When the anatase polymorph of TiO₂ with substitution of 1 Ti by Y and 1 O by F in every 16 formula units (lowest-energy configuration found, zero stress, space group Pm) is calculated with r²SCAN+rVV10 (remark: not checked against measurements), the shortest lattice constant is 3.779 Å, the middle lattice constant is 3.802 Å, the longest lattice constant is 9.767 Å, the volume per formula unit is 35.08 Å³ and the largest displacement from an ideal site is 0.62 Å.

When Sn-doped brookite TiO₂ (1 Sn on Ti sites per 8 f.u.) (P1, fully optimized at zero pressure) is calculated with r²SCAN+rVV10 (remark: not checked against measurements; the brookite cell's phonons weren't tested), the shortest lattice constant is 5.172 Å, the middle lattice constant is 5.476 Å, the longest lattice constant is 9.235 Å, the volume per formula unit is 32.69 Å³ and the largest displacement from an ideal site is 0.11 Å.